Within binary-encounter-Bethe (BEB) theory on Hartree-Fock orbitals with an ωB97M-V threshold, gaseous ZnCl(OMe) (name: chloro(methoxo)zinc) (remark: not checked against measurements) is found to have an electron-impact ionization rate coefficient (Maxwellian electrons, kT = 2 eV) of 1.7e-16 m³/s, an electron-impact ionization rate coefficient (Maxwellian electrons, kT = 3 eV) of 1.6e-15 m³/s, an electron-impact ionization rate coefficient (Maxwellian electrons, kT = 5 eV) of 1.1e-14 m³/s and an electron-impact ionization rate coefficient (Maxwellian electrons, kT = 10 eV) of 6.3e-14 m³/s.

gaseous ZrHF3 (name: trifluorohydridozirconium) was studied in binary-encounter-Bethe (BEB) theory on Hartree-Fock orbitals with an ωB97M-V threshold (remark: not checked against measurements; Hartree-Fock's electronic state may differ from DFT's), where its electron-impact ionization rate coefficient (Maxwellian electrons, kT = 2 eV) equals 4.9e-17 m³/s, its electron-impact ionization rate coefficient (Maxwellian electrons, kT = 3 eV) equals 5.3e-16 m³/s, its electron-impact ionization rate coefficient (Maxwellian electrons, kT = 5 eV) equals 4.6e-15 m³/s and its electron-impact ionization rate coefficient (Maxwellian electrons, kT = 10 eV) equals 3.1e-14 m³/s.